First-principles data

hcp ruthenium (P6_3/mmc, hexagonal), zinc substitutional, substitution level 1/36 by r²SCAN -> near-Fermi-level density of states (DOS, window half-width ≈ 0.4 eV) 0.801 states/eV per atom
Sr2MgIn7 (P-4m2, tetragonal), neutral interstitial carbon, cell size N_atoms = 30 by vdW-DF -> near-Fermi-level density of states (DOS, window half-width ≈ 0.4 eV) 0.341 states/eV per atom
Ca2Ag5Zn2 (P4/mmm, tetragonal), gallium-on-zinc substitution, substitution level 1/8 by GAM -> near-Fermi-level density of states (DOS, window half-width ≈ 0.4 eV) 0.398 states/eV per atom
Li3Ca2Sc3 (Amm2, orthorhombic) by GGA-PBEsol -> near-Fermi-level density of states (DOS, window half-width ≈ 0.4 eV) 1.357 states/eV per atom, highest phonon frequency at q = 0 for the cell used in the calculation 320.5 cm⁻¹
Ba5V5O14 (P-3m1, trigonal) by AM05+U -> near-Fermi-level density of states (DOS, window half-width ≈ 0.4 eV) 0.192 states/eV per atom, spin polarization near EF 99.96 %, maximum spin magnetic moment on a single atom 2.200 Bohr magnetons
A15 trimolybdenum silicide (Pm-3n, cubic), palladium-on-silicon substitution, substitution level 1/8 by BLYP -> near-Fermi-level density of states (DOS, window half-width ≈ 0.4 eV) 0.502 states/eV per atom
SrRh2O6 (P-31m, trigonal), platinum-on-rhodium substitution, substitution level 1/6 by GGA-PBEsol -> near-Fermi-level density of states (DOS, window half-width ≈ 0.4 eV) 0.723 states/eV per atom, spin polarization near EF 0.08 %, net magnetic moment of the simulation cell (spin only) 4.709 Bohr magnetons, maximum spin magnetic moment on a single atom 0.456 Bohr magnetons
Ag3Zn3In (P63/m) by HISS -> near-Fermi-level density of states (DOS, window half-width ≈ 0.4 eV) 0.208 states/eV per atom
TaMoC2 (P-6, hexagonal), neutral tantalum monovacancy (site 2 of 3), cell size N_atoms = 36 by r²SCAN -> near-Fermi-level density of states (DOS, window half-width ≈ 0.4 eV) 0.361 states/eV per atom
ordered MgGa4.5Al0.5 (P4/mmm, tetragonal) by r²SCAN -> near-Fermi-level density of states (DOS, window half-width ≈ 0.4 eV) 0.357 states/eV per atom
BaIr2Sn2 (Cmme, orthorhombic), gallium-on-tin substitution (4-fold site), substitution level 1/12 by HSE -> near-Fermi-level density of states (DOS, window half-width ≈ 0.4 eV) 0.425 states/eV per atom
ordered TaSi0.5Ge0.5 (Pmm2, orthorhombic) by MS-PBEl -> near-Fermi-level density of states (DOS, window half-width ≈ 0.4 eV) 0.382 states/eV per atom